one-shot HSE06 on r2SCAN+rVV10 orbitals and geometries predicts that C2/m β-Ga₂O₃ as a free-standing (100) film of 3 cation layers (pristine surface, indexed using lattice parameters 12.2, 3.0 and 5.8 Å) (remark: not checked against measurements; the k-mesh can miss a band edge) has a bulk-referenced EA on the higher-vacuum-level side of the slab of 6.10 eV and an electron affinity measured from the bulk EC to the lower of the two surface vacuum levels of 4.05 eV. r2SCAN predicts that a Ga atom (bonded to 4 O; 3.50 Å from the defect) at an O vacancy holding two H (charge +2; as one H on metal and a hydroxyl; the missing O was bonded to 1 Ga and 3 Zn; nearest metals Zn at 1.8 Å, Zn at 1.9 Å, Zn at 2.7 Å, Ga at 3.1 Å and In at 3.4 Å) in glassy InGaZnO₄ (remark: not checked against measurements; a learned potential made the glass; without the cell's charged background, about 0.2 eV higher per unit of positive charge; with the core hole its sign may differ) has an initial-state Ga 1s core-level shift (CLS) from the mean Ga binding energy in the defect-free film of -0.18 eV and an initial-state contribution to the Ga 1s binding energy shift, referenced to the same atom with no defect present of -0.09 eV. r2SCAN+rVV10 gives monoclinic (P21/c) HfO2 with La on 12.5% of the cation sites, Ce on 6.25% of the cation sites and compensating vacancies on 3.12% of the O sites (stress-free, one quasi-random Hf26La4Ce2O62 cell) (remark: not checked against measurements) a theoretical band gap Eg (counting any defect levels) of 2.1 eV. r2SCAN+rVV10 predicts that the band of the O-H stretch of OH bonded to Hf and Si (one mode per cell) at the reacting site after the step Hf-O-H* + SiH3(NiPr2) → Hf-O-SiH3* + HNiPr2 (earlier: HfCl4 binds at O-H and loses Cl as HCl, then H2O replaces the grafted group's Cl with OH, releasing HCl (three times)) on Q³ α-cristobalite SiO₂(101) surface (4.9 SiOH nm⁻²) (simulation cell of 1.6 nm²) (remark: the product may have lower forms) has a mean bond distance of the stretching bonds of 0.969 Å and a bond-parallel Cartesian force constant k∥ between the two bonded atoms of 46.3 eV/Å². LDA predicts that polar o-Hf₀.₅Zr₀.₅O₂ with 6.25% of the cations replaced by Lu and 1.56% of the O sites left vacant as compensation ((001) thin film under +2% epitaxial strain, equal biaxial, one Hf₁₅Zr₁₅Lu₂O₆₃ SQS supercell, single-domain, Cartesian 1 along the longest lattice vector of the polar cell, 3 along +P with fluorite as the zero of polarization) (remark: not checked against measurements) has a piezoelectric tensor component e33 of -1.95 C m⁻², a piezoelectric tensor component e31 of -1.87 C m⁻², a piezoelectric tensor component e32 of -1.57 C m⁻², a piezoelectric tensor component e15 of -0.36 C m⁻² and a piezoelectric tensor component e24 of 0.56 C m⁻². PBEsol + Kubo-Greenwood gives randomly located nitrogen interstitial defects (N_i) in Co [P6₃/mmc, No. 194] (c = 6.2/100 per lattice site, FM starting guess, static ions, averaged over current directions, 1/ρ = 1/ρ_↑ + 1/ρ_↓) (remark: not checked against measurements; spin mixing could raise it; functionals differ widely on it) a residual electrical resistivity of 45.9 μΩ cm and a residual resistivity per unit defect concentration of 7.3 μΩ cm per % of sites. r2SCAN-D4//ωB97X-D3(BJ) predicts that the gas-phase dissociative ionization e⁻ + AlMe(PH3) → Al(PH3) + CH3⁺ + 2 e⁻ (remark: not checked against measurements) has a thermochemical onset at 0 K of 12.64 eV. r2SCAN+rVV10 predicts that the ligand transfer F* + Hacac → acac* + HF, which hands acac to a top Zn atom (originally bonded to 4 F and 1 O) on fluorinated wz-ZnO(101̄0), 11.9 F nm⁻² (cell area 1.34 nm²) (remark: the surface is metastable, as it has a lower form) has a zero-point correction to the activation barrier from the adsorbed state of -0.07 eV, a zero-point contribution to the energy of the transition state above the separated reactants of -0.05 eV, a ZPE contribution to the adsorption energy of the unreacted adsorbed state of 0.02 eV and a zero-point energy correction to the reaction energy, from separated reactants to separated products of -0.09 eV. rev-vdW-DF2//r2SCAN+rVV10 gives the removal of one surface atom as AlF3(g) on initially unpassivated aluminum (100) surface with fluorine adsorbed to an areal density of 3.1 atoms/nm² (cell area 1.27 nm²) (remark: not checked against measurements; a rebuilt layer, which a real surface needn't reach; an upper bound) a lowest removal energy found among the sites, with any ligands supplied by the surface of 2.04 eV. DD-PBE0 on HSE06 geometries gives interstitial Ru in diamond cubic Si [Fd-3m] (charge 0, spin 1, about Td symmetry, nucleus: Ru with 10 Si at 2.43 to 2.74 Å, part of the defect and with the most spin) (remark: transition-metal guests' couplings missed their lab check; the orbital term is left out, and may be large) an isotropic hyperfine coupling constant a_iso for ruthenium-101 of 38.2 MHz and an axial HFC constant b for Ru-101 (A_parallel = a + 2b) of 0.00 MHz. CCSD(T)//ωB97X-D3(BJ) gives the homogeneous gas reaction MoO₂Br₂ + H₂ → MoH(O)(OH)Br₂ (addition route) (remark: not checked against measurements; its basis overbinds saddles with such heavy atoms, so the barrier is probably too low) an enthalpy of activation at 298 K (singlet pathway, from separated reactants) of 180.4 kJ mol⁻¹. HSE06 on r2SCAN+rVV10 geometries predicts that Zr-alloyed SrTiO₃ perovskite with 1 Zr on the Ti sublattice per 4 formula units (epitaxial (111) film, +2% in-plane biaxial strain, P1 symmetry) (remark: not checked against measurements; for one orientation of the dopants) has a theoretical band gap Eg of 4.0 eV. r2SCAN+rVV10 predicts that the reaction O-H* + Ru(tmm)(CO)3 → O-Ru(CO)3(tmm·H)* (Ru(tmm)(CO)3 = tricarbonyl(trimethylenemethane)ruthenium) at a full inhibitor layer of butanethiol (bound by BuSH + OH* → C4H9S* + H2O; 3.1 per nm²), less one molecule per cell, on a-Ta₂O₅ with a surface OH coverage of 4.7 per nm² (supercell area of 1.27 nm²) (remark: not checked against measurements; an unconfirmed saddle; one patch of a glass that a learned potential made; the slab has a lower form) has a transition-state energy relative to the separated reactants of -0.01 eV, an activation barrier from the adsorbed state of 0.97 eV and an inhibitor-induced shift in transition-state energy (inhibited minus uninhibited surface, each at its best site) of -0.26 eV. RPBE on rescaled rev-vdW-DF2 geometries predicts that H incorporated interstitially just under the mixed Al–Ni termination of NiAl(110) (weakest-bound H at 10.0 atoms/nm² (7/cell), most stable site at 2.15–4.3 Å depth, others still adsorbed) (remark: the same calculation in rev-vdW-DF2 missed its lab check on pure metals) has an energy referenced to hydrogen adsorbed on the surface of 0.64 eV. transition-state theory with Eckart tunneling on ωB97M-V//ωB97X-D3(BJ) (ωB97X-V for some structures) predicts that the gas-phase ligand exchange WOCl4 + Zn(C2H5)2 → WO(C2H5)Cl3 + Zn(C2H5)Cl (remark: not checked against measurements; overstated, as the saddle lies below the reactants; another path may be far faster) has a log₁₀ reaction probability per collision (100 °C, high-pressure limit) of -3.3, a log₁₀ reaction probability per collision (200 °C, high-pressure limit) of -4.0, a log₁₀ reaction probability per collision (300 °C, high-pressure limit) of -4.3 and a log₁₀ reaction probability per collision (400 °C, high-pressure limit) of -4.6. RPA@PBEsol//r2SCAN+rVV10 gives HCl/monolayer WS₂, freestanding (associative (non-dissociative) adsorption at 0.72 nm⁻²) (remark: not checked against measurements) an adsorption energy (negative if bound) of -0.10 eV.